inward diffusion of O at the Co/Si-terminated CoSi2(110) surface, the most weakly bound atom of an adsorbed layer of 9.9 O atoms/nm² (8 per cell), with the others left on the surface, from its most stable site up to 2.15 Å deep to that 2.15 to 4.3 Å deep by RPBE on rescaled rev-vdW-DF2 geometries (remark: not checked against measurements; metastable, as a structure with a displaced host atom lies lower) -> Ea (overall, without ZPE) 2.09 eV
non-crystalline In–Ga–Zn oxide with [In]:[Ga]:[Zn] = 3:1:2, In atom (with a share of the trapped electrons; neighbours O at 2.15, 2.16, 2.22 and 2.22 Å; nearest metal In at 2.73 Å; 2.15 Å from the defect) at an O vacancy holding one H (charge -1; as H on metal; the missing O was bonded to 3 In and 1 Ga; nearest metals In at 2.0 Å, Ga at 2.1 Å, In at 2.2 Å, In at 2.2 Å and Zn at 3.3 Å) by LAK ΔSCF on r²SCAN geometries (remark: not checked against measurements; a learned potential made the glass; it may ionize in a larger cell; metals trap two of the electrons, and in HSE06 such forms are almost never as stable as charge +1; without the cell's charged background, about 0.2 eV higher per unit of positive charge) -> In 3d core-level shift (CLS) from the mean In binding energy in the pristine film -0.50 eV
Si vacancy with added H near the interface of HfO2/SiO2 on Si(001), 3.0 Å into the Si from interface 1, the upper (001) face of Si against SiO2 by HSE06 (remark: one site in one model; this method missed its lab check) -> isotropic 29Si hyperfine parameter at the most spin-polarized atom in charge state 0 -266.5 MHz
alpha-quartz SiO2 [P3_221, no. 154], Zr_{Si}-Hf_{Si}, charge -1, spin 1/2, about C1 symmetry, nucleus: O with 2 Si at 1.61 to 1.62 Å, 3.58 Å from the atom with the most spin by HSE06 (remark: a lower, rearranged state exists) -> l = 1 component of the spin population in the atom's PAW sphere 0.004 electrons
GaN (0001) face bearing NH3 on one in four first-layer Ga atoms and NH2 on all the others, etch step *Ga + *NH2 + HCl(g) + H2O(g) → *Ga-Cl + H2O(g) + NH3(g) (HCl turning NH2 into NH3, with H2O as the proton's relay), 1.05 nm² cell by r²SCAN+rVV10 (remark: not checked against measurements; the polar slab has an unscreened field) -> E_ads of both molecules together before reaction (negative if bound) -0.93 eV, energy of the separated products relative to the separated reactants -1.33 eV, energy of reaction from the isolated reactants to the adsorbed products, without desorption -1.85 eV, energy change on desorption of both gaseous products 0.51 eV
Rh(cyclo[CCH2CH2CHCHCH2CH2CH]) adsorbed on Rh(211) precovered with 15.0 O per nm², 1.07 nm² cell by rev-vdW-DF2 (remark: the surface itself rearranges; the search may have missed a lower arrangement of the layer) -> shortest Rh-Rh bond length at the adsorbate/surface interface 2.63 Å, minimum adsorbate–surface C–Rh distance 2.07 Å, r_max(Rh–C), adsorbate-internal bonds 2.13 Å, maximum C-C bond length within the adsorbate 1.55 Å
ordered Ga0.125Al0.875N [Cm, no. 8], Mn_{i} center, an ordered alloy by DD-RSH-CAM (remark: a lower state may be missing; this method missed its lab check on levels) -> ZPL energy for hole capture by the +1 charge state 4.37 eV, E_rel (h⁺ capture at q = +1) 0.76 eV, average phonon energy for hole capture in charge state +1 90 meV, HR factor S, lower limit (h⁺ capture, charge state +1) 8.4, classical barrier for nonradiative hole capture in charge state +1 4.31 eV, peak emission energy Eem for hole capture at charge +1 (if radiative) 3.62 eV
MoBr4(ad) + Si(ad) → MoBr3(ad) + SiBr(ad) on hexagonal MoSi2(10-11) terminated with silicon by optB88-vdW//rev-vdW-DF2 (remark: the same calculation in rev-vdW-DF2 missed its lab check; the surface itself rearranges; a much lower path may exist; further bonds break past the saddle) -> barrier height from the separately adsorbed reactants 1.47 eV